Simulation summary

Task: estimate the r2SCAN+rVV10 result for an m-Hf0.5Zr0.5O2 (-111) slab in vacuum (P21/c, 6 cation layers) (Hf/Zr alternating planes, non-passivated, 2 In_Hf and 1 V_O in each 44 Å² cell, dopants placed in the outermost cation layer) (remark: not checked against measurements).
Answer: mean change on doping in the bond vectors of cation layer 1, counted from the face near the dopants 0.40 Å, mean change on doping in the bond vectors of cation layer 2, counted from the face near the dopants 0.08 Å, mean change on doping in the bond vectors of cation layer 3, counted from the face near the dopants 0.02 Å, mean change on doping in the bond vectors of cation layer 4, counted from the face near the dopants 0.01 Å, mean change on doping in the bond vectors of cation layer 5, counted from the face near the dopants 0.00 Å and mean change on doping in the bond vectors of cation layer 6, counted from the face near the dopants 0.00 Å

Q: What does r2SCAN+rVV10 give for a free-standing (001) film of 6 cation layers cut from polar orthorhombic (Pca21) HfO2 (polar axis c, 1×2 cell, with 2 × (OH⁻ added on the positive face and H⁺ added on the negative face), doped with 1 Al for Hf and 1 F for O per 52 Å² cell, dopants in the outermost cation layer at the polarization's positive face) (remark: not checked against measurements)?
A: The layer-resolved mean bond-vector change on doping, cation layer 1 from the positive polar surface is 0.15 Å, the layer-resolved mean bond-vector change on doping, cation layer 2 from the positive polar surface is 0.06 Å, the layer-resolved mean bond-vector change on doping, cation layer 3 from the positive polar surface is 0.02 Å, the layer-resolved mean bond-vector change on doping, cation layer 4 from the positive polar surface is 0.01 Å, the layer-resolved mean bond-vector change on doping, cation layer 5 from the positive polar surface is 0.00 Å and the layer-resolved mean bond-vector change on doping, cation layer 6 from the positive polar surface is 0.00 Å.

Q: What does r2SCAN+rVV10 give for an unsupported (110) slab of rutile TiO2 (space group P42/mnm) containing 6 cation layers (2×1 cell, bare, 2 Y and 1 V_O per 38 Å² cell with Y substituted for Ti, dopants in the outermost cation layer) (remark: not checked against measurements; includes a lasting rearrangement of the host)?
A: The mean change on doping in the bond vectors of cation layer 1, counted from the face near the dopants is 1.11 Å, the mean change on doping in the bond vectors of cation layer 2, counted from the face near the dopants is 0.28 Å, the mean change on doping in the bond vectors of cation layer 3, counted from the face near the dopants is 0.10 Å, the mean change on doping in the bond vectors of cation layer 4, counted from the face near the dopants is 0.05 Å, the mean change on doping in the bond vectors of cation layer 5, counted from the face near the dopants is 0.03 Å and the mean change on doping in the bond vectors of cation layer 6, counted from the face near the dopants is 0.01 Å.

Task: estimate the r2SCAN+rVV10 result for a freestanding (01-12)-oriented α-Al2O3 (corundum structure, R-3c) film 8 cation layers thick (indexed on a 4.8 × 4.8 × 13.0 Å cell, 2×2 cell, bare, 2 Mg for Al and 1 O vacancy per 97 Å² cell, dopants in the outermost cation layer) (remark: not checked against measurements).
Answer: mean change on doping in the bond vectors of cation layer 1, counted from the face near the dopants 0.23 Å, mean change on doping in the bond vectors of cation layer 2, counted from the face near the dopants 0.12 Å, mean change on doping in the bond vectors of cation layer 3, counted from the face near the dopants 0.03 Å, mean change on doping in the bond vectors of cation layer 4, counted from the face near the dopants 0.01 Å, mean change on doping in the bond vectors of cation layer 5, counted from the face near the dopants 0.00 Å and mean change on doping in the bond vectors of cation layer 6, counted from the face near the dopants 0.00 Å

Q: What does r2SCAN+rVV10 give for an m-HfO2 (001) slab in vacuum (P21/c, 6 cation layers) (2×1 cell with bare faces: 1 Si substituted for Hf, 53 Å² cell, dopant layer = 2nd cation layer from the surface) (remark: not checked against measurements)?
A: The mean change on doping in the bond vectors of cation layer 1, counted from the face near the dopants is 0.23 Å, the mean change on doping in the bond vectors of cation layer 2, counted from the face near the dopants is 0.36 Å, the mean change on doping in the bond vectors of cation layer 3, counted from the face near the dopants is 0.18 Å, the mean change on doping in the bond vectors of cation layer 4, counted from the face near the dopants is 0.07 Å, the mean change on doping in the bond vectors of cation layer 5, counted from the face near the dopants is 0.04 Å and the mean change on doping in the bond vectors of cation layer 6, counted from the face near the dopants is 0.03 Å.

Task: estimate the r2SCAN+rVV10 result for an m-HfO2 (-111) slab in vacuum (P21/c, 6 cation layers) (clean film with 1 Mg on the Hf sublattice and 1 O vacancy per cell (A = 44 Å²), Mg in the cation layer nearest the vacuum) (remark: not checked against measurements).
Answer: mean change on doping in the bond vectors of cation layer 1, counted from the face near the dopants 0.43 Å, mean change on doping in the bond vectors of cation layer 2, counted from the face near the dopants 0.09 Å, mean change on doping in the bond vectors of cation layer 3, counted from the face near the dopants 0.03 Å, mean change on doping in the bond vectors of cation layer 4, counted from the face near the dopants 0.01 Å, mean change on doping in the bond vectors of cation layer 5, counted from the face near the dopants 0.01 Å and mean change on doping in the bond vectors of cation layer 6, counted from the face near the dopants 0.01 Å

Task: estimate the r2SCAN+rVV10 result for an isolated slab with 6 metal-atom layers built from bulk ferroelectric Pca21 ZrO2 in the (100) orientation (polar along c, 1×2 lateral cell, bare faces, 1 Ba for Zr with 1 O vacancy per 51 Å², dopants in the innermost layers) (remark: not checked against measurements).
Answer: layer-resolved mean bond-vector change on doping, cation layer 1 from either surface, face-averaged 0.09 Å, layer-resolved mean bond-vector change on doping, cation layer 2 from either surface, face-averaged 0.17 Å and layer-resolved mean bond-vector change on doping, cation layer 3 from either surface, face-averaged 0.30 Å

Q: What does r2SCAN+rVV10 give for an m-ZrO2 (-111) slab in vacuum (P21/c, 6 cation layers) (clean surfaces, 2 Sc substituting for Zr and 1 O vacancy per 44 Å² cell, dopants in the subsurface (second) cation layer) (remark: not checked against measurements; includes a move of the O vacancy to the surface)?
A: The mean change on doping in the bond vectors of cation layer 1, counted from the face near the dopants is 0.82 Å, the mean change on doping in the bond vectors of cation layer 2, counted from the face near the dopants is 0.33 Å, the mean change on doping in the bond vectors of cation layer 3, counted from the face near the dopants is 0.16 Å, the mean change on doping in the bond vectors of cation layer 4, counted from the face near the dopants is 0.08 Å, the mean change on doping in the bond vectors of cation layer 5, counted from the face near the dopants is 0.05 Å and the mean change on doping in the bond vectors of cation layer 6, counted from the face near the dopants is 0.03 Å.

Q: What does r2SCAN+rVV10 give for a free-standing (0001) film of 7 cation layers cut from wurtzite (P63mc) AlN (2×2 cell, with 3 × (OH⁻ added on the positive face and H⁺ added on the negative face), doped with 1 Lu for Al per 33 Å² cell, dopants in the outermost cation layer at the polarization's negative face) (remark: not checked against measurements)?
A: The layer-resolved mean bond-vector change on doping, cation layer 1 from the positive polar surface is 0.00 Å, the layer-resolved mean bond-vector change on doping, cation layer 2 from the positive polar surface is 0.00 Å, the layer-resolved mean bond-vector change on doping, cation layer 3 from the positive polar surface is 0.00 Å, the layer-resolved mean bond-vector change on doping, cation layer 4 from the positive polar surface is 0.01 Å, the layer-resolved mean bond-vector change on doping, cation layer 5 from the positive polar surface is 0.02 Å and the layer-resolved mean bond-vector change on doping, cation layer 6 from the positive polar surface is 0.05 Å.

Q: What does r2SCAN+rVV10 give for an m-ZrO2 (001) slab in vacuum (P21/c, 6 cation layers) ((2×1) slab cell, clean, 1 La-for-Zr and 1 F-for-O substitutions per 54 Å² surface unit cell, dopants in the surface cation plane) (remark: not checked against measurements)?
A: The mean change on doping in the bond vectors of cation layer 1, counted from the face near the dopants is 0.57 Å, the mean change on doping in the bond vectors of cation layer 2, counted from the face near the dopants is 0.22 Å, the mean change on doping in the bond vectors of cation layer 3, counted from the face near the dopants is 0.07 Å, the mean change on doping in the bond vectors of cation layer 4, counted from the face near the dopants is 0.03 Å, the mean change on doping in the bond vectors of cation layer 5, counted from the face near the dopants is 0.02 Å and the mean change on doping in the bond vectors of cation layer 6, counted from the face near the dopants is 0.02 Å.

Q: What does r2SCAN+rVV10 give for a free-standing (110) film of 6 cation layers cut from rutile (P42/mnm) TiO2 (2×1 cell, bare, doped with 1 Hf for Ti per 38 Å² cell, dopants in the outermost cation layer) (remark: not checked against measurements)?
A: The mean change on doping in the bond vectors of cation layer 1, counted from the face near the dopants is 0.07 Å, the mean change on doping in the bond vectors of cation layer 2, counted from the face near the dopants is 0.01 Å, the mean change on doping in the bond vectors of cation layer 3, counted from the face near the dopants is 0.00 Å, the mean change on doping in the bond vectors of cation layer 4, counted from the face near the dopants is 0.00 Å, the mean change on doping in the bond vectors of cation layer 5, counted from the face near the dopants is 0.00 Å and the mean change on doping in the bond vectors of cation layer 6, counted from the face near the dopants is 0.00 Å.